Simulation summary

Formula  Symmetry  Case  Theory  Remark  Result
tetragonal LaSc5Zn4  No. 123  (1 1 0) slab, 9.4 Å film  BEEF-vdW  -  density of states within about 0.2 eV of the Fermi level 1.327 states/eV per atom
tetragonal Pd5Se8  No. 119  neutral Pd vacancy (6-fold site), 26-atom cell, Pd-rich  HSE06 hybrid DFT  doubtful: it includes the strain energy of another functional's geometry  defect formation energy 2.63 eV
Ag3CuIn8  P422  -  BEEF-vdW  -  density of states within about 0.4 eV of the Fermi level 0.386 states/eV per atom
trigonal Ta2NbV2N5  No. 156  Mo atom occupying a vanadium lattice site (site 1 of 2), 1 in 8  r2SCAN meta-GGA  -  density of states within about 0.4 eV of the Fermi level 0.108 states/eV per atom